{"formula": "wurtzite AlN", "case": "oxygen–lithium complex (O_{N}–Li_{Al}), charge +1, spin 1, about Cs symmetry, nucleus: N with 3 Al at 1.86 Å and 1 Li at 1.98 Å, 3.28 Å from the atom with the most spin", "xc": "HSE06", "isotropic ¹⁴N hfcc [MHz]": 5.15, "nitrogen-14 anisotropic hyperfine parameter (A∥ − a)/2 [MHz]": 2.90, "e²Qq/h (¹⁴N) [MHz]": 0.64, "EFG asymmetry (V_xx − V_yy)/V_zz": 0.40, "net unpaired spin inside the atomic Voronoi polyhedron [electrons]": 0.134, "integrated s spin density inside the atomic PAW sphere [electrons]": 0.005}